Computed values

Calculations on Bi2SnSe4 in R-3m with HSE06 with spin-orbit coupling, spins along c yield a signed inversion gap at the HSE06 level (positive if normal, negative if inverted) of -0.03 eV and a bandgap calculated using HSE06 with SOC of 0.03 eV.

With r²SCAN+rVV10, we obtain for Cr3RhN in Pm-3m, #221 a largest site-resolved magnetic moment of 2.28 μB, a saturation magnetic polarisation Js of 0.00 T, an abs((N_↑ − N_↓)/(N_↑ + N_↓)) at EF of 0.00 % and an energy change from FM to the most stable non-FM ordering of -308 meV per magnetic atom.